DFT results

1. B7P2As3Sb2 [R3m, no. 160], (11-20)-plane biaxial strain: +2.4%: PET-MAD-S 1.6 (machine-learned potential) (remark: without LO-TO splitting) top zone-centre optical mode 755 cm⁻¹